First-principles data

Compound  Functional  Shortest adsorbate-to-substrate N–Ni bond distance [Å]  Shortest adsorbate-to-substrate C–Ni bond distance [Å]  Maximum C-N bond length within the adsorbate [Å]  C-C bond length of the adsorbed species [Å]
adsorbed CH3N(CH3)CH2CN(CH3)CH3 on Ni(111)  rev-vdW-DF2  2.01  1.91  1.49  1.52